Calculations on V₅O₁₂ [C2, no. 5] with r2SCAN+U and HSE06 yield a highest polar longitudinal frequency of 1074 cm-1. Calculations on Bi₂MgMnO₆ [R3, no. 146] with r2SCAN+U and HSE06 yield a highest polar longitudinal frequency of 684 cm-1. Calculations on Ba₂Gd(CO₃)₂F₃ [Pbcn, no. 60] with r2SCAN and HSE06 yield a highest polar longitudinal frequency of 1587 cm-1. With r2SCAN and HSE06, we obtain for CaYO2(O2) [Cm] a highest polar longitudinal frequency of 1199 cm-1. With r2SCAN, we obtain for Cs₃Ba₄(CO₃)₃F₅ [P6₃mc, no. 186] (remark: has imaginary modes) a highest polar longitudinal frequency of 1471 cm-1. Calculations on LiHgPO₄ [P4̄2₁m, no. 113] with r2SCAN yield a highest polar longitudinal frequency of 1106 cm-1. Calculations on Ga₂GeO₄ [Ama2, no. 40] with r2SCAN yield a highest polar longitudinal frequency of 916 cm-1. With r2SCAN+U and HSE06, we obtain for SrCaCrNbO₆ [Pc, no. 7] a highest polar longitudinal frequency of 815 cm-1.